1. Co2Ni3Cu2Al7 (Amm2), -2% biaxial strain in the (010) plane: DFT-PBEsol volume 11.6 Å³/atom